Computed values

1. Pt₄V₂O₉ (C2/c): r2SCAN+U largest atomic moment 0.73 μB, magnetisation 0.00 T, lead of parallel spins over the best other order -3 meV per magnetic atom
2. Fe6RhGe (P4/mmm): r²SCAN largest atomic moment 2.93 μB, magnetisation 2.05 T, size of the spin polarisation at Fermi level 42 %, lead of parallel spins over the best other order 120 meV per magnetic atom